When Sn-site Rh in tetragonal rutile O<sub>2</sub>Sn (charge +1, spin 1, about D2h symmetry, nucleus: Rh with 6 O at 1.94 to 1.96 Å, part of the defect and with the most spin) is calculated with PBEsol on HSE06 geometries (remark: transition-metal guests' couplings missed their lab check; the orbital term is left out, and may be large), the ¹⁰³Rh isotropic hyperfine coupling constant A<sub>iso</sub> is 23.8 MHz and the anisotropic ¹⁰³Rh hyperfine constant b (A∥ = a + 2b) is -9.25 MHz.
We ran DD-PBE0 on HSE06 geometries on S on Si's site in zinc-blende SiGe (space group F-43m) (an ordered alloy, charge +1, spin 1/2, about Td symmetry, nucleus: Ge with 4 Si at 2.39 to 2.40 Å, 3.93 Å from the atom with the most spin, mean of 12 alike) (remark: the isotropic part lacks core polarization) and found that its isotropic component of the germanium-73 hyperfine tensor is -1.74 MHz and its ⁷³Ge anisotropic hf coupling A<sub>aniso</sub> (A∥ = A<sub>iso</sub> + 2A_aniso) is -0.09 MHz.
When Hf(NMe2)4 adsorbed on bare IrO2(110) (coverage 0.83 per nm², reacted: split into HfC8H23N4 (on Ir and O) and H (on Ir), 1 C-H bond opened) is calculated with rev-vdW-DF2 (remark: the thin slab distorts), the shortest adsorbate–surface Hf–Ir distance is 2.73 Å.
We ran ωB97X-D3(BJ) on the complex of ZrHCl<sub>3</sub> with GeH<sub>3</sub>Cl formed when ZrCl<sub>4</sub> and GeH<sub>4</sub> exchange ligands in the gas phase (singlet) and found that its molar entropy at 298 K and 1 bar referenced to the isolated reactants is -116.1 J/(mol K) and its net Hirshfeld charge on the first reactant moiety is -0.11 e.
We ran RPBE//rev-vdW-DF2 on H transfer from adsorbed Si<sub>2</sub>H<sub>6</sub> to the Ni/Si-terminated NiSi(010) surface (unit cell with b < a < c) to give SiH<sub>3</sub>SiH<sub>2</sub>* and H* (remark: further bonds break past the saddle) and found that its apparent activation barrier, referenced to the gas-phase reactant is -0.28 eV.
When the reaction Rh(acac)3* → Rh(CH3C(O)CHC(CH2)O)(acac)2* + H* on Rh(211) precovered with 4.5 Si per nm² (1.78 nm² cell, acac: acetylacetonate) is calculated with rev-vdW-DF2 (remark: this method missed its lab check on clean surfaces' barriers), the activation barrier relative to the adsorbed reactant is 0.55 eV, the apparent activation barrier, referenced to the gas-phase reactant is -2.28 eV and the transition-state destabilization relative to the clean surface, both energies referenced to the gas (positive = less stable) is 0.13 eV.
When a single Co adatom on Cu(111) with Ir in a quarter of its top layer is calculated with r2SCAN+rVV10 (remark: the added element's arrangement is assumed), the shortest distance to an Ir atom at the most stable adsorption site is 2.34 Å, the vertical distance above the outermost atom of the clean surface, at the minimum-energy site is 1.84 Å, the net Bader charge at the lowest-energy adsorption site is 0.34 e and the abs(m<sub>s</sub>) of the adatom from Hirshfeld partitioning, lowest-energy adsorption site is 2.30 μB.
When N on O's site next to interstitial H in α-quartz GeO2 (space group P3121) (charge +1, C1 symmetry, atom: the defect's N, with 1 H and 2 Ge as neighbours) is calculated with r2SCAN meta-GGA, the on-site IFC along the stiffest principal axis (rest of the lattice fixed) is 45.8 eV/Å², the self-force constant along the middle principal axis with the rest of the lattice frozen is 27.7 eV/Å² and the lowest eigenvalue of the single-atom Hessian (all other atoms frozen) is 7.11 eV/Å².
When an H atom (neighbours Ga at 1.66 Å (which has 4 O), Zn at 1.83 Å (3 O), In at 2.30 Å (5 O); nearest O at 2.43 and 2.46 Å) at an O vacancy holding one H (charge -1; as H on metal; the missing O was bonded to 2 In, 1 Ga and 1 Zn; nearest metals Zn at 1.8 Å, Ga at 2.0 Å, In at 2.2 Å, In at 2.6 Å and In at 3.3 Å) in amorphous indium gallium zinc oxide with an atomic ratio of In:Ga:Zn = 3:2:1 is calculated with HSE06 on r2SCAN geometries (remark: such values missed their lab check, which had only other elements; a learned potential made the glass; it may ionize in a larger cell; metals trap two of the electrons, and in HSE06 such forms are almost never as stable as charge +1; includes a lasting rearrangement of the glass), the ²H quadrupolar coupling constant (C_Q) is 0.069 MHz and the EFG asymmetry parameter η is 0.45.
When dissolved Ag in RuTi (space group Pm-3m) (rich limits set by the pure elements or spontaneous vacancies, ignoring other compounds) is calculated with optB86b-vdW on r2SCAN geometries (remark: the same calculation in r2SCAN missed its lab check; may not be converged with the cell's size; this route is in doubt), the equilibrium E<sub>a</sub> for Ti-vacancy-assisted diffusion from the ground-state site, Ru-rich is 4.89 eV and the equilibrium activation energy for diffusion by the Ti vacancy mechanism, relative to its most stable site (Ti-rich limit) is 7.99 eV.
When interstitial Mo at the Frank partial of vacancy type in Si (space group Fd-3m) (Burgers vector 1/3⟨111⟩, line along ⟨110⟩, fault plane (111), core structure: 5/7 ring, with every atom fourfold, one defect per 15.4 Å of line) is calculated with dielectric-dependent r2SCAN hybrid on r2SCAN geometries (remark: the same calculation in r2SCAN missed its lab check), the defect–dislocation binding energy for q = 0, positive for attraction is 1.13 eV.
When Ga on As's site next to a vacancy of As in zinc-blende GaAs (space group F-43m) (charge +2, spin 1/2, about Cs symmetry, nucleus: Ga with 1 Ga at 2.35 Å and 2 As at 2.43 to 2.44 Å, 2.35 Å from the atom with the most spin) is calculated with PBEsol on HSE06 geometries (remark: probably depends on the cell's size; the isotropic part lacks core polarization), the ⁶⁹Ga isotropic hyperfine coupling is -43.7 MHz and the dipolar hyperfine coupling T(⁶⁹Ga) (A∥ = A<sub>iso</sub> + 2T) is -1.15 MHz.